Formula  System  Method  Remark  Thermochemical onset at 0 K [eV]
gas-phase dissociative electron attachment e⁻ + GeMe3(acac) → GeMe3⁻ + acac  acac: acetylacetonato  B2GP-PLYP-D3(BJ)//ωB97X-D3(BJ)  not checked against measurements  2.33
gas-phase ion-pair formation e⁻ + Ir(EtCp)(C2H4) → Ir(C2H4)⁺ + EtCp⁻ + e⁻  -  PBE0-D3(BJ)//ωB97X-D3(BJ)  not checked against measurements  9.84
the gas-phase dissociative electron attachment e⁻ + GeCl3(NC4H8) → GeCl2(NC4H8)⁻ + Cl  ligand: pyrrolidino  PBE0-D3(BJ)//ωB97X-D3(BJ)  not checked against measurements  0.81
gas-phase dissociative electron attachment e⁻ + Ti(SiMe3)Cl3 → Ti(SiMe3)Cl2⁻ + Cl  -  B2GP-PLYP-D3(BJ)//ωB97X-D3(BJ)  not checked against measurements  2.80